{"compound": "AlB2Mn2 MAB phase", "system": "Pd_Al center, 1 out of 5", "method": "DFT-PBEsol", "remark": "doubtful: it relaxed to a cell whose proportions differ from the given one's by over 8%", "substitution energy [eV]": 0.85}
{"compound": "In3Mg3Pt2Rh", "space_group": "#189", "system": "(10-10)-oriented surface, thickness t = 20.0 Å", "method": "DFT (LDA)", "remark": "doubtful: it includes the strain energy of another functional's geometry", "surface energy [J/m²]": 1.30}
{"compound": "Ca4PbTe5", "space_group": "#139", "system": "(100)-oriented surface, thickness t = 9.0 Å", "method": "DFT (LDA)", "remark": "doubtful: it includes the strain energy of another functional's geometry", "surface energy [J/m²]": 0.70}
{"compound": "Hf2RuSi2", "space_group": "#12", "system": "(010)-oriented surface, thickness t = 4.0 Å", "method": "DFT-r2SCAN", "work function [eV]": 4.42}
{"compound": "As4Cd", "space_group": "#14", "method": "r2SCAN+SOC", "density of states within about 0.4 eV of the Fermi level [states/eV per atom]": 0.065}
{"compound": "AgCoSb2", "space_group": "#164", "method": "HSE12", "calculated band gap [eV]": 0.00}
{"compound": "Co2AgCu", "space_group": "R3m", "system": "(11-20) surface, 3.9 Å film", "method": "DFT-PBEsol", "density of states within about 0.2 eV of the Fermi level [states/eV per atom]": 0.722, "spin polarisation near the Fermi level [%]": -59.79, "largest spin moment on one atom [μB]": 1.906}
{"compound": "AsGa2P", "system": "slab model of the (110) surface, roughly 10 angstroms thick", "method": "DFT-HSE06", "calculated smallest direct gap [eV]": 1.194}
{"compound": "Ag4PdSn", "space_group": "#12", "system": "(010)-oriented surface, thickness t = 6.4 Å", "method": "DFT-r2SCAN", "surface energy [J/m²]": 0.94}
{"compound": "Hf2IrSi2", "space_group": "#127", "method": "DFT (LDA)", "density of states within about 0.2 eV of the Fermi level [states/eV per atom]": 0.420}
{"compound": "MgZnSe2", "space_group": "Pmn21", "system": "(100) surface, 6.1 Å film", "method": "r2SCAN+D3(BJ)", "electron affinity [eV]": 3.26}
{"compound": "CaI6KSb", "space_group": "#149", "method": "DFT-r2SCAN", "calculated smallest direct gap [eV]": 2.796}